DFT results

Q: What does GGA-PBEsol give for Ca$_{2}$GaIrRuSi in Pmm2 (+6.75% shear strain between [010] and [100])?
A: The N(E) within ~0.2 eV of E$_{F}$ is 0.325 states/eV per atom, the E$_{strain}$ is 21.73 meV atom⁻¹ and the shear stress component is 5.088 GPa.